First-principles data

Within HSE06-D3(BJ) on r²SCAN+rVV10 geometries, a parallel bilayer of GaSe-type InS sliding from AbbA BccB to AbbA CaaC stacking (stacking sequence read from the bottom up, capital letters denote anions) (remark: not checked against measurements) is found to have a change in the electrostatic potential rise from the vacuum below to the vacuum above of -38.6 mV and a half the magnitude of the change in 2D out-of-plane polarization on switching of 0.171 pC/m.

Within DD-r²SCAN, the Li-S pair (Liᵢ–S(O)) in alpha-quartz SiO₂ (overall spin moment 0 μB when the defect charge is +1, 1 μB when it is 0) (remark: one charge is never the lowest (negative U); the pair isn't bound at some charges; one vibration describes it poorly; from an extrapolated curve; such values missed their lab check) is found to have a S_HR in charge state 0, from the geometry of charge state +1 of 96.

Within DFT-HSE06, the O-Ge pair (Oᵢ–Ge(Y)) in cubic Y₂O₃ (Ia3̄) (charge 0, spin 1/2, on the Y site with 6 O at a mean 2.28 Å, about C1 symmetry, nucleus: Y with 7 O at 2.18 to 2.61 Å, 2.18 Å from the atom with the most spin) (remark: this charge is never the stable one) is found to have an atomic spin population (Voronoi partitioning) of -0.008 electrons, a local s-channel spin population (PAW-sphere projection) of -0.001 electrons, a p-orbital spin population in the atom's PAW sphere of -0.003 electrons and a d-orbital spin population in the atom's PAW sphere of -0.010 electrons.

Within G0W0@ωB97X-D3(BJ)//ωB97X-D3(BJ), gaseous Ag(CO) (name: carbonylsilver) (remark: not checked against measurements) is found to have an ionisation energy of occupied level 1, counted from the highest, degenerate levels grouped of 6.8 eV, an ionisation energy of occupied level 2, counted from the highest, degenerate levels grouped of 11.7 eV, an ionisation energy of occupied level 3, counted from the highest, degenerate levels grouped of 12.0 eV, an ionisation energy of occupied level 4, counted from the highest, degenerate levels grouped of 14.3 eV, an ionisation energy of occupied level 5, counted from the highest, degenerate levels grouped of 16.8 eV and an ionisation energy of occupied level 6, counted from the highest, degenerate levels grouped of 19.7 eV.

Within r²SCAN+rVV10//rev-vdW-DF2, the dissociation of adsorbed RhCl(CO)₂ into adsorbed Rh(CO)₂ and Cl on Cl-precovered Rh(211) (5.6 Cl atoms per nm²) (cell cross-section 1.07 nm^2) (remark: the same calculation in rev-vdW-DF2 missed its lab check on clean surfaces' barriers; the layer rearranges into a higher form than its reference, and a lower one may exist; no saddle, and the path may rise further; the slab's lower magnetic state isn't used) is found to have a maximum energy along the proposed reaction path, relative to the adsorbed reactant of 0.33 eV.

the reaction Cu(hfac)(vtms)* → Cu(hfac)* + vtms* on Al/Cu-terminated θ-CuAl2(101) (hfac: hexafluoroacetylacetonate, vtms: vinyltrimethylsilane, SiC5H12) was studied in harmonic transition-state theory on optB88-vdW//rev-vdW-DF2 (remark: the same calculation in rev-vdW-DF2 missed its lab check on barriers), where its decadic logarithm of the forward rate coefficient in s⁻¹ at 200 °C equals 10.5, its decadic logarithm of the forward rate coefficient in s⁻¹ at 300 °C equals 10.9, its decadic logarithm of the forward rate coefficient in s⁻¹ at 400 °C equals 11.3, its base-10 logarithm of the per-site reverse rate constant in s⁻¹ at 300 °C and unit coverages equals 4.9 and its log10 γ at 300 °C, γ = reaction probability per gas-surface collision equals 0.0.

Within DFT-PBEsol, layered hexagonal AlN alloyed with Li and V (12.5% and 12.5% of the cation sublattice, respectively), flat layers imposed (0 GPa, Al₃₆Li₆V₆N₄₈ quasirandom supercell, single configuration) (remark: not checked against measurements) is found to have a lattice parameter a of 3.315 Å and a lattice constant c of 4.159 Å.

Within rev-vdW-DF2, dissociation of adsorbed SiH₃Cl into adsorbed SiH₃ and adsorbed Cl on Si-terminated MnP-type RhSi(011) (axes b < a < c) precovered with 12.6 Si atoms/nm² (cell cross-section 1.58 nm^2) (remark: the search may have missed a lower arrangement of the layer) is found to have a Si–Cl distance in the transition state, breaking bond of 2.32 Å, a ν‡ (magnitude of the imaginary frequency, fixed slab) of 150 1/cm, a net Bader charge of the adsorbate at the transition state of -0.17 e and a ZPE correction to E_a,fwd of -0.02 eV.

Within ωB97M-V//ωB97X-D3(BJ), the gas-phase dissociation Si(NMe2)3(NEtMe)⁺ → Si(NMe2)2(NEtMe) + NMe2⁺ (rearranged) (remark: not checked against measurements) is found to have a dissociation energy (T = 0 K) of 2.84 eV.

An O atom (bonded to 3 Ga; 2.53 Å from the defect) at interstitial H (charge -1; as a hydroxyl; nearest metals Ga at 2.4 Å, Ga at 2.4 Å, Ga at 2.7 Å, Zn at 2.8 Å and Ga at 3.1 Å) in gallium zinc oxide (amorphous, 2 Ga per 1 Zn) was studied in DFT-r2SCAN (remark: such values missed their lab check; a learned potential made the glass; metals trap two of the electrons; includes a lasting rearrangement of the glass), where its NQCC C_Q for ¹⁷O equals 5.75 MHz and its electric field gradient asymmetry parameter equals 0.50.

Within DFT-PBEsol, randomly placed I atoms on Ru sites in Ru (P63/mmc) (3.1 per 100 lattice sites) is found to have a density of 12.6 g/cm³ and a ΔV/V_0 vs. the defect-free crystal with equal site count (uncertainty ≥ 0.5 percentage points) of 1.8 %.

Within HSE06 on r²SCAN geometries, an O atom (bonded to 2 In and 2 Zn; 2.93 Å from the defect) at an O vacancy (charge +2; the missing O was bonded to 2 In and 2 Zn; nearest metals Zn at 2.2 Å, In at 2.5 Å, In at 2.6 Å, Zn at 2.7 Å and Zn at 3.1 Å) in indium zinc oxide (amorphous, 1 In per 2 Zn) (remark: such values missed their lab check; a learned potential made the glass) is found to have a NQCC C_Q for ¹⁷O of 1.84 MHz.

The H-Na pair (Hᵢ–Na(Ca)) in CaF₂ (Fm3̄m) (charge 0, C2v symmetry, local vibrational mode: the 3rd highest of 4, a bend or wag of H across its bonds to F and F) was studied in DFT-r2SCAN, where its H→D isotope shift of the defect's harmonic vibrational frequency equals -299.7 1/cm and its harmonic frequency ratio r = ω(H)/ω(D) for deuterium substitution of the defect's hydrogen equals 1.380.

Within DFT-r2SCAN, a Ga atom (bonded to 5 O; to 4 O without the defect; 2.80 Å from the defect) at interstitial H (charge -1; as a hydroxyl; nearest metals Ga at 2.3 Å, Ga at 2.5 Å, Ga at 2.7 Å, Ga at 2.8 Å and Ga at 3.0 Å) in glassy Ga₂O₃ (remark: such values missed their lab check; a learned potential made the glass; metals trap two of the electrons; includes a lasting rearrangement of the glass) is found to have a C_Q(⁷¹Ga) of -21.6 MHz and an electric field gradient asymmetry parameter of 0.31.

Within DFT-HSE06, a substitutional Ni impurity at the Zr site (NiZr) in m-ZrO₂ (charge -1, spin 1/2, about C1 symmetry, nucleus: O with 1 Ni at 1.86 Å and 2 Zr at 2.07 to 2.08 Å, 1.86 Å from the atom with the most spin) is found to have a ¹⁷O Fermi contact term of -5.42 MHz, a ¹⁷O anisotropic HFCC A_aniso (A∥ = A_iso + 2A_aniso) of 8.84 MHz, a quadrupolar coupling constant χ of oxygen-17 of -6.45 MHz, an asymmetry parameter η of 0.31, an atomic spin population (Voronoi partitioning) of -0.064 electrons and a p-orbital spin population in the atom's PAW sphere of -0.057 electrons.

Within HSE06-D3(BJ)//r²SCAN+rVV10, the reaction Al(OiPr)2* + F* → Al vacancy + AlF(OiPr)2(g) at a top Al atom (originally bonded to 6 F) on six-coordinate site of α-AlF₃(011̄2) (1.92 nm^2 surface supercell) (remark: not checked against measurements; a state may be metastable) is found to have a desorption energy of the volatile etch product of 5.79 eV.

Na migration by the vacancy mechanism in Ni2Al3 (P-3m1) (on Ni's site, paired with a vacancy of Ni) was studied in PBEsol on r²SCAN geometries (remark: not checked against measurements; an upper bound; activation energies built on it missed their lab check), where its in-plane migration barrier, (001) plane equals 2.46 eV, its upper bound on the migration barrier for three-dimensional diffusion equals 3.28 eV and its highest transition-state energy among the impurity hops, referenced to the ground-state impurity–vacancy complex equals 1.72 eV.

Within DFT-HSE06, polar orthorhombic (Pca21) HfO2 with Ba on 3.12% of the cation sites and Mo on 3.12% of the cation sites (stress-free, one quasi-random Hf30BaMoO64 cell, single domain, axis 1 the long one and 3 along the polarization as counted from fluorite) (remark: not checked against measurements; uncertain, as one strain is very soft) is found to have a piezoelectric strain coefficient d31 of -44.2 pm/V, a piezoelectric strain coefficient d32 of -0.7 pm/V, a piezoelectric strain coefficient d15 of -17.0 pm/V and a piezoelectric strain coefficient d24 of 3.5 pm/V.

Within CCSD(T)//ωB97X-D3(BJ), the gas-phase ion-pair formation e⁻ + C5Me5H → C10H15⁺ (SMILES [CH2]C1=C(C)C(C)C(C)=C1C) + H⁻ + e⁻ (parent molecule: pentamethylcyclopentadiene) (remark: not checked against measurements) is found to have a thermochemical reaction threshold ΔE(0 K) of 9.66 eV.

Within r²SCAN on HSE06 geometries, a substitutional S impurity at the C site (SC) in 4H-SiC (P6₃mc) (4H polytype, charge +1, spin 1/2, on the hexagonal site of C, about Cs symmetry, nucleus: S with 4 Si at 2.18 to 2.31 Å, part of the defect, 2.31 Å from the atom with the most spin) is found to have a C_Q(³³S) of 5.03 MHz and an atomic spin population (Voronoi partitioning) of 0.024 electrons.

The vacancy-Ge pair (VO–GeAl) in corundum (Al₂O₃) (N↑ − N↓ equivalent to 0 μB at q = +3 and 1 μB at q = +2, higher-lying local minimum at q = +2) was studied in DFT-HSE06 (remark: one charge is never the lowest (negative U); the pair isn't bound at some charges), where its offset ΔQ of the potential energy curve minima for charge states +3 and +2 equals 2.08 amu^½ Å and its maximum displacement of any atom between the q = +3 and q = +2 geometries equals 0.17 Å.

a 6-layer stack of BN in Ab Bc Ca Bc Ca Bc stacking (stacking sequence read from the bottom up, capital letters denote anions) was studied in optB86b-vdW (remark: not checked against measurements), where its V_2 − V_1 (mean electrostatic potential at each layer's atoms, layers numbered from the bottom) equals 163.3 mV, its V_3 − V_2 (mean electrostatic potential at each layer's atoms, layers numbered from the bottom) equals 141.2 mV, its V_4 − V_3 (mean electrostatic potential at each layer's atoms, layers numbered from the bottom) equals -134.6 mV, its V_5 − V_4 (mean electrostatic potential at each layer's atoms, layers numbered from the bottom) equals 133.0 mV and its V_6 − V_5 (mean electrostatic potential at each layer's atoms, layers numbered from the bottom) equals -156.9 mV.

the reaction dmap* → CH3N(CH3)CH2C(CH3)O* + H* on Ni-terminated δ-Ni2Si(100) (axes b < a < c) precovered with 15.3 Si per nm² (1.05 nm² cell, dmap: 1-dimethylamino-2-propoxide) was studied in rev-vdW-DF2 (remark: a structure isn't fully relaxed), where its C–H distance in the transition state, breaking bond equals 1.95 Å, its ν‡ (magnitude of the imaginary frequency, fixed slab) equals 454 1/cm, its net Bader charge of the adsorbate at the transition state equals -1.28 e and its ZPE correction to E_a,fwd equals -0.24 eV.

an extra Cd atom in porous OSG (SiCOH) with CH3:Si = 2:3 (averaged over cells with only the lowest-energy site of each counted) was studied in DFT-r2SCAN (remark: not checked against measurements; the glass is a bond-switching model), where its double donor level (2+/+) above E_v equals 1.51 eV and its donor level (+/0) above E_v equals 1.97 eV.